Compound & Space group & System & Method & Mean atomic volume [A^3/atom] \\
\hline
Ga$_2$O$_6$ScY & #164 & - & DFT-r2SCAN & 11.7 \\
WMo3Si8 & C2/m & +0.8% biaxial strain in the (001) plane & DFT-r2SCAN & 13.6 \\